Computed values

- ScSbSe2Te (R3m): LDA (remark: doubtful: it includes the strain energy of another functional's geometry) energy of formation -0.87 eV per atom
- SnBaSTe (Pmm2): r2SCAN (remark: doubtful: it includes the strain energy of another functional's geometry) energy of formation -1.12 eV per atom
- HfPbBa2O6 (Fm-3m): PW91 energy of formation -2.61 eV per atom
- Os21Mn2Ti5 (P-3m1): PBE energy of formation -0.09 eV per atom